Simulation summary

| Crystal | Space group | System | Functional | Remark | Formation energy E_f [eV] |
|---|---|---|---|---|---|
| trigonal Cd8S3Se5 | P3m1 | neutral vacancy on the Se sublattice (V_Se) (site 1 of 5), 48-atom supercell, elemental reference states | DFT (PBEsol) | - | 2.69 |
| tetragonal Ca4MgAg | P4/mmm | neutral Ag self-interstitial (Ag_i), 24-atom supercell, elemental reference states | rMS-RPBEl | doubtful: it includes the strain energy of another functional's geometry | 0.28 |